rVV10 run on trigonal NbMo3Se4Te4 (space group No. 156) finished: formation energy per atom = -0.4 eV per atom
HSE run on Zr2WVC4, slab model of the (11-20) surface, ca. 8 Å thick, outermost zirconium exchanged for niobium (remark: doubtful: the cells may differ in a second way, such as a distortion that only some of them made, so their differences needn't come from the stated change) finished: vacuum work function = 4.0 eV
HSE run on PbPdF4 (space group I4/mcm), Cu substituting for Pd, 1 in 4 finished: calculated maximum gap around the Fermi energy = 3.175 eV, calculated HOMO-LUMO gap = 3.175 eV, net spin magnetic moment per cell = 1 Bohr magnetons, largest on-site spin moment = 0.818 Bohr magnetons
GGA-PBEsol run on orthorhombic YTaN2O (space group No. 26), (010) facet, film 10.9 angstroms in thickness finished: ionisation energy = 5.0 eV
HSE run on In3GaAl2As6 (space group Cm) finished: calculated maximum gap around the Fermi energy = 1.149 eV, calculated HOMO-LUMO gap = 1.149 eV
BEEF-vdW run on monoclinic MgCu2SiSTe3 (space group No. 8) finished: volume = 26 A^3/atom
optB86b-vdW run on monoclinic KLiZnTe2 (space group No. 12), (100) facet, film 6.0 angstroms in thickness (remark: doubtful: it includes the strain energy of another functional's geometry) finished: E_surf = 0.4 J/m²
HSE run on monoclinic CoCr2Te4 (space group No. 12), (110) facet, film 11.2 angstroms in thickness finished: vacuum work function = 5.2 eV